Simulation summary

GaN, Mg_Ga-Mg_Ga complex, charge -1, spin 1/2, about Cs symmetry, nucleus: Ga with 4 N at 1.91 to 1.96 Å, 3.7 Å from the atom with the most spin, mean of 2 alike by PBEsol on HSE06 geometries → quadrupole coupling eQVzz/h of ⁶⁹Ga -11.3 MHz, net spin on the atom (in its Voronoi cell) -0.001 electrons
monoclinic Ga2O3, V_Ga-Be_Ga complex, charge -1, spin 1/2, on the Ga site with 4 O at a mean 1.84 Å and the Ga site with 6 O at a mean 2.00 Å, about C1 symmetry, nucleus: Ga with 5 O at 1.87 to 1.99 Å, part of the defect, 3.3 Å from the atom with the most spin by DD-PBE0 on HSE06 geometries (remark: this charge is never the stable one; the ground state is unsure; the sign means little, as η is near 1) → quadrupole coupling eQVzz/h of ⁶⁹Ga 30.9 MHz